First-principles data

## triclinic Pd(AsF6)2 (space group No. 2), holes
r2SCAN with spin–orbit coupling results
remark: The undoped crystal's own electrons and holes change the coefficient by 10 μV/K or more up to 10¹⁹ per cm³ at 600 K and up to 10²⁰ at 900 K, and the second set's often at heavier doping and lower temperature too. Those values, of which some even have their sign reversed, hang on the gap, and on giving electrons and holes the same relaxation time. r2SCAN usually makes a gap too narrow. HSE06 gives these bands a gap of 2.97 eV; The holes are so heavy that they may hop rather than move in bands, which the calculation assumes
S at carrier concentration 1e+18 cm⁻³ and T = 600 K: 130 μV/K
S at carrier concentration 1e+19 cm⁻³ and T = 600 K: 590 μV/K
S at carrier concentration 1e+20 cm⁻³ and T = 600 K: 403 μV/K
S at carrier concentration 1e+21 cm⁻³ and T = 600 K: 198 μV/K